At the r2SCAN+rVV10 level, Mn(NH2)2F2 [C2/m, monoclinic] shows a F 2p PDOS per atom integrated over occupied states of 5.6 and an occupied F 2p band centre relative to the VBM of -3.93 eV.
At the DFT-HSE06 level, LiBa2OsN4 [P21/m, monoclinic] shows a computed bandgap energy of 0.47 eV.
According to DFT-r2SCAN, tetragonal pentatantalum trisilicide has a distance between nearest silicon atoms of 2.55 Å, a distance between nearest tantalum atoms of 2.55 Å and a nearest-neighbour bond length d(Ta–Si) of 2.64 Å.
According to DFT-r2SCAN, La5RuSn3 [P63/mcm, hexagonal] has a volume-specific absorption cross-section σ_abs/V of a small sphere in H₂O (400–700 nm) of 16 μm²/μm³ and a volume-specific absorption cross-section σ_abs/V of a small sphere in H₂O (700–1350 nm) of 5.9 μm²/μm³.
According to DFT-r2SCAN, Pb2ZrTiO6 [Cm] has a 46 component of the elastic stiffness tensor in Voigt notation of 9.5 GPa.
According to DFT-r2SCAN, LaInS3 [Pnma, orthorhombic] has a mean Bader atomic volume of lanthanum of 20.7 Å3, a mean Bader atomic volume of indium of 14.8 Å3 and a mean Bader atomic volume of sulfur of 25.2 Å3.
At the r2SCAN+rVV10 shifted to the HSE06 gap level, BaPdTe [I41md, tetragonal] shows a n_⊥c (λ = 589 nm) of 3.55 and a refractive index along the c axis at 589 nm of 4.69.
At the r2SCAN+rVV10 level, BaBi2Te4 [Cmcm, orthorhombic] shows a ΔE(VB1–VB2) of 0.00 eV.